First-principles data

* AlSb [P6₃/mmc], +1% biaxial strain in the (0001) plane: HSEsol N(E) within ~0.2 eV of E_F 0.262 states/eV per atom, average Fermi velocity 8.947 10⁵ m/s, average in-plane stress (σ_xx + σ_yy)/2 (tensile > 0) 1.183 GPa
* Zr₂SnSe₃Te₃ [P3m1], on the lattice of Zr2TiSe3Te3: r2SCAN+SOC N(E) within ~0.2 eV of E_F 0.353 states/eV per atom
* Zr₄PdAu [P4/mmm]: DFT-LDA N(E) within ~0.2 eV of E_F 0.566 states/eV per atom
* PtPb2 [Fm-3m]: DFT (PBEsol) N(E) within ~0.2 eV of E_F 0.493 states/eV per atom, average Fermi velocity 8.746 10⁵ m/s, polycrystalline shear modulus in the Voigt-Reuss-Hill approximation 15.96 GPa, Young's modulus (Voigt–Reuss–Hill average) 45.00 GPa, stiffness matrix element C11 122.3 GPa, stiffness matrix element C12 63.99 GPa
* PtZn₂ [I4/mmm]: HSE12+SOC N(E) within ~0.2 eV of E_F 0.296 states/eV per atom, average Fermi velocity 8.284 10⁵ m/s
* Cr2Fe [P-3m1], at 2.5 GPa: DFT (r2SCAN) (remark: doubtful) N(E) within ~0.2 eV of E_F 0.607 states/eV per atom, spin polarization around the Fermi energy 36.28 %, largest on-site spin moment 2.978 μB
* Co2PtNi [I4/mmm]: AM05+SOC N(E) within ~0.2 eV of E_F 1.185 states/eV per atom, largest on-site spin moment 1.755 μB, maximum absolute local orbital moment 0.097 μB
* Mo₂GaC [P6̄m2]: DFT (PBEsol) N(E) within ~0.2 eV of E_F 0.579 states/eV per atom, average Fermi velocity 3.774 10⁵ m/s, polycrystalline shear modulus in the Voigt-Reuss-Hill approximation 128.7 GPa, Young's modulus (Voigt–Reuss–Hill average) 325.9 GPa, stiffness matrix element C11 365.7 GPa, stiffness matrix element C12 189.2 GPa
* Ag₃CuAu₂Sn₂ [Amm2]: DFT (PBEsol) N(E) within ~0.2 eV of E_F 0.268 states/eV per atom, polycrystalline shear modulus in the Voigt-Reuss-Hill approximation 21.55 GPa, Young's modulus (Voigt–Reuss–Hill average) 60.66 GPa, Voigt-Reuss-Hill Poisson ratio ν_VRH 0.408, polycrystalline longitudinal elastic wave velocity v_l 3.396 km/s, shear sound speed (polycrystalline) 1.341 km/s
* SrAgO2 [P4/mmm]: DFT-LDA N(E) within ~0.2 eV of E_F 0.150 states/eV per atom, average Fermi velocity 8.411 10⁵ m/s
* LaPt2Zn2 [P4/mmm]: DFT (PBEsol) N(E) within ~0.2 eV of E_F 0.472 states/eV per atom, free-carrier plasma energy averaged over all directions 5.151 eV, Drude plasma frequency for light polarized in the basal plane 5.739 eV, c-axis Drude plasma frequency 3.707 eV, ρ_0λ averaged over transport directions 12.36 10⁻¹⁶ Ω m², in-plane ρ_0 × λ (⊥ c) 10.10 10⁻¹⁶ Ω m²
* ZnLa₃O [Pm3̄m]: HSE12s (remark: doubtful) N(E) within ~0.2 eV of E_F 0.583 states/eV per atom
* WV₃N₄ [Pmm2], on the lattice of WMo3N4: mBEEF N(E) within ~0.2 eV of E_F 0.431 states/eV per atom
* Sc₃S₄ [I4/mmm]: DFT (PBEsol) N(E) within ~0.2 eV of E_F 0.262 states/eV per atom, polycrystalline shear modulus in the Voigt-Reuss-Hill approximation 59.89 GPa, Young's modulus (Voigt–Reuss–Hill average) 147.2 GPa, stiffness matrix element C11 222.2 GPa, stiffness matrix element C12 30.13 GPa, stiffness matrix element C13 25.34 GPa
* EuC₂ [I4/mmm]: PBEsol+U+SOC (remark: doubtful: the result may owe much to the strain of another method's geometry) N(E) within ~0.2 eV of E_F 0.615 states/eV per atom, largest on-site spin moment 6.499 μB
* V6AlZn [Pm-3]: DFT (r2SCAN) N(E) within ~0.2 eV of E_F 1.737 states/eV per atom
* CuInBi [P63mc]: DFT (PBEsol) N(E) within ~0.2 eV of E_F 0.460 states/eV per atom
* La₂CoSi [R3m]: DFT (r2SCAN) N(E) within ~0.2 eV of E_F 0.950 states/eV per atom, average Fermi velocity 2.413 10⁵ m/s
* FePt₂Ni [P4/mmm]: r2SCAN+SOC N(E) within ~0.2 eV of E_F 0.589 states/eV per atom, largest on-site spin moment 3.433 μB, maximum absolute local orbital moment 0.070 μB
* VCo [Pm3̄m]: TPSS N(E) within ~0.2 eV of E_F 0.708 states/eV per atom, average Fermi velocity 2.905 10⁵ m/s, spin polarization around the Fermi energy 70.55 %, largest on-site spin moment 1.345 μB
* Ta₂Ti₂Ir₃Rh [Fmmm], on the lattice of Ta2Mn2Ir3Rh: HLE17 N(E) within ~0.2 eV of E_F 1.098 states/eV per atom
* Mg₂CuSi₂ [P4/mbm]: DFT (r2SCAN) N(E) within ~0.2 eV of E_F 0.369 states/eV per atom
* TiNbAl₄ [Amm2]: r2SCAN+SOC N(E) within ~0.2 eV of E_F 0.387 states/eV per atom
* ZnInGa₃ [Cm]: OFR2 N(E) within ~0.2 eV of E_F 0.352 states/eV per atom
* delafossite PdCoO₂ [R3̄m], +1.5% uniaxial strain along [0001]: WC N(E) within ~0.2 eV of E_F 0.197 states/eV per atom, average Fermi velocity 4.462 10⁵ m/s
* K₂TiRuC₆ [Fm3̄m], on the lattice of K2TiRuO6: r2SCAN+D3(BJ)-ATM N(E) within ~0.2 eV of E_F 0.409 states/eV per atom
* BaNi₂Al₂ [C2/m]: rSCAN N(E) within ~0.2 eV of E_F 0.602 states/eV per atom
* CaNiGeSi2 [I4mm]: SCAN N(E) within ~0.2 eV of E_F 0.267 states/eV per atom
* V2WMo [Fm-3m], at 3 GPa: r2SCAN+SOC N(E) within ~0.2 eV of E_F 0.741 states/eV per atom, average Fermi velocity 5.958 10⁵ m/s
* SrZnInSi2 [Imm2]: DFT (PBEsol) N(E) within ~0.2 eV of E_F 0.230 states/eV per atom, polycrystalline shear modulus in the Voigt-Reuss-Hill approximation 25.10 GPa, Young's modulus (Voigt–Reuss–Hill average) 66.55 GPa, free-carrier plasma energy averaged over all directions 4.908 eV, ρ_0λ averaged over transport directions 21.04 10⁻¹⁶ Ω m², Voigt-Reuss-Hill Poisson ratio ν_VRH 0.326
* Ti₃Pd₅ [P4/mmm]: BEEF-vdW N(E) within ~0.2 eV of E_F 0.804 states/eV per atom
* Ti₄C₂GeCd [P6̄m2]: DFT (r2SCAN) N(E) within ~0.2 eV of E_F 0.392 states/eV per atom